| Crystal | Symmetry | Case | Method | Remark | Formation energy [eV] |
|---|---|---|---|---|---|
| beta-Mg2Si | - | neutral V_Si defect, supercell of 48 atoms, under silicon-rich conditions | WC | doubtful: it includes the strain energy of another functional's geometry | 2.57 |
| Co5V3 | Cmmm, #65 | neutral Co_V defect (next to 8 Co and 4 V), supercell of 32 atoms, under vanadium-rich conditions | SevenNet-0 (machine-learned potential) | - | 0.52 |
| NiY2Si3 | P6/mmm, #191 | neutral V_Y defect (next to 12 Si), relative to the pure elements, supercell of 24 atoms | r2SCAN | - | 4.34 |
| Cr4GaCuS8 | F-43m, #216 | neutral Cu_i defect, relative to the pure elements, supercell of 28 atoms | r²SCAN+rVV10 | not the ground state; doubtful: it includes the strain energy of another functional's geometry | 1.57 |
| CsKMg2Sb2 | P4mm | neutral Cs interstitial, 24-atom cell, from the pure elements | LAK | doubtful: it includes the strain energy of another functional's geometry | 2.55 |
| In6P5As | C2 | neutral As-on-P antisite (site 3 of 3), 36-atom cell, from the pure elements | r2SCAN | - | -0.01 |
| TaVCSi | P-3m1, #164 | neutral Ta_i defect, relative to the pure elements, supercell of 32 atoms | LDA | doubtful: it includes the strain energy of another functional's geometry | 2.05 |
| Sc4GeAsTe2 | P2/m | neutral Ge-on-Sc antisite (next to 1 As, 2 Ge and 3 Te), 32-atom cell, from the pure elements | SOGGA11 | doubtful: it includes the strain energy of another functional's geometry | 2.85 |
| Nb2ZrSnS8 | P2/m, #10 | neutral Sn_Nb defect (site 2 of 2), relative to the pure elements, supercell of 24 atoms | rVV10 | - | 2.08 |
| AlSc4Y3N8 | P2, #3 | neutral V_N defect (next to 1 Al, 2 Sc and 3 Y), relative to the pure elements, supercell of 32 atoms | r2SCAN | doubtful | 3.67 |
| Ba2RuAlO6 | R-3m | neutral Ru-on-Al antisite (site 2 of 2), 40-atom cell, from the pure elements | rev-vdW-DF2 | not the ground state; doubtful: it includes the strain energy of another functional's geometry | 4.71 |
| In2BiSbTe6 | Cm, #8 | neutral Te_In defect (site 2 of 2), relative to the pure elements, supercell of 30 atoms | PET-OMAD-S (machine-learned potential) | doubtful: it includes the strain energy of another functional's geometry | 0.74 |
| GdRu3B2 | P6/mmm | neutral B vacancy, 36-atom cell, from the pure elements | r2SCAN | doubtful: it includes the strain energy of another functional's geometry | 2.29 |
| Ga2AgPd2Sc | P-3m1, #164 | neutral V_Pd defect, relative to the pure elements, supercell of 36 atoms | r²SCAN+SOC | - | 1.71 |
| Ti2Hf3Sb3 | P6_3/mcm, #193 | neutral Hf_Ti defect, relative to the pure elements, supercell of 32 atoms | PBEsol | - | 0.33 |
| CaPuO4 | R-3m | neutral O vacancy (10-fold site), 24-atom cell, from the pure elements | PBEsol | - | 1.00 |